The 193Ir Mössbauer resonance in IrPaLi (P4/nmm, #129) was studied in DFT-r2SCAN, where its Ir quadrupole splitting equals -8.16 mm/s, its Ir-site Vzz equals -52.9 ×10²¹ V/m² and its iridium electric field gradient (EFG) asymmetry parameter equals 0.00. Cr2Se3 (C2/m, #12) was studied in r2SCAN + spin-orbit coupling, where its magnetocrystalline anisotropy coefficient equals 0.51 MJ/m³, its magnetocrystalline anisotropy energy equals 0.16 meV per magnetic atom, its anisotropy field equals 1.8 T, its magnetic hardness parameter √(K/(μ₀M_s²)) equals 1.14 and its upper bound on (BH)_max equals 97 kJ/m³. NbI3 (C2/c, #15) was studied in r2SCAN+rVV10, where its elastic tensor component C46 equals 0.2 GPa. Within HSE06 + spin-orbit coupling, electrons in Ir2ZnB2 (I4/mmm) is found to have a peak thermoelectric power factor per relaxation time at room temperature of 4.6 ×10¹⁰ W/(m K² s), a peak thermoelectric power factor per relaxation time at 600 K of 8.8 ×10¹⁰ W/(m K² s) and a peak thermoelectric power factor per relaxation time at 900 K of 5.8 ×10¹⁰ W/(m K² s). Within DFT-r2SCAN, MgCd2O3 (Cc) is found to have an O a-axis RMS displacement at 298 K of 0.100 Å, a r.m.s. amplitude of vibration of oxygen parallel to the b axis at 298 K of 0.098 Å and a √⟨u_c²⟩ of O at 298 K of 0.102 Å. Within AM05, bcc Na is found to have a longitudinal sound velocity of 3.30 km s⁻¹, a shear-wave speed of 1.65 km s⁻¹ and a Debye temperature θD of 151 K. In the lab, it shows a longitudinal speed of sound of 3200 m/s, or 3.2 km/s (bcc), a transverse speed of sound of 1620 m/s and a Debye temperature of 156 K. C(O) in P2Te2O9 (Cc, #9) (Wyckoff position 4a (0.07, 0.09, 0.17)) was studied in r2SCAN with HSE06 band edges (remark: further charges may be stable), where its ε(+4/+3) − Ev equals 1.59 eV, its Ec − ε(+4/+3) equals 3.48 eV, its ε(+3/+2) − Ev equals 1.67 eV, its Ec − ε(+3/+2) equals 3.40 eV, its ε(+2/0) − Ev equals 2.47 eV and its Ec − ε(+2/0) equals 2.60 eV. Within HSE06 + spin-orbit coupling, p-type conduction in Al3LuC3 (P63/mmc, #194) is found to have a largest ratio of power factor to scattering time at room temperature with a thermopower of at least 100 μV/K in magnitude of 4.3 ×10¹⁰ W/(m K² s), a largest ratio of power factor to scattering time at 600 K with a thermopower of at least 100 μV/K in magnitude of 12 ×10¹⁰ W/(m K² s) and a largest ratio of power factor to scattering time at 900 K with a thermopower of at least 100 μV/K in magnitude of 27 ×10¹⁰ W/(m K² s). Within DFT-r2SCAN, ScBiBa2O6 (Fm-3m, #225) (temp. 300 K) is found to have a lattice thermal conductivity of 4.3 W m-1 K-1, a monoisotopic lattice thermal conductivity of 4.3 W m-1 K-1, a lattice thermal conductivity of a polycrystal with 100 nm grains of 3.7 W m-1 K-1, a lattice heat diffusivity of 1.8 mm²/s and a heat-capacity-weighted mean anharmonic linewidth relative to frequency (%) of 2.9. Within DFT-r2SCAN, Au4Pd2La (I4/mmm, #139) is found to have a La-site Vzz of 1.28 ×10²¹ V/m², a lanthanum electric field gradient (EFG) asymmetry parameter of 0.00, a La quadrupolar coupling magnitude of 6.37 MHz and a highest La NQR frequency of 1.36 MHz. Within r2SCAN + spin-orbit coupling, electron transport in ordered Ba1.5Sr0.5CaWO6 (P1, #1) is found to have a peak thermoelectric power factor per relaxation time at 900 K of 44 ×10¹⁰ W/(m K² s). MgSiN2 (010) [Pna21] on top of SiO2 (10-10) [P3221] was studied in r2SCAN+rVV10, where its smallest cross-interface atomic separation equals 1.67 Å.